Computed values

According to r²SCAN+D3(BJ)-ATM, Na1 O8 Zn7 (space group #115) (two widely spaced dopants) (remark: doubtful) has an interaction energy of the pair (negative for attraction) of 0.204 eV.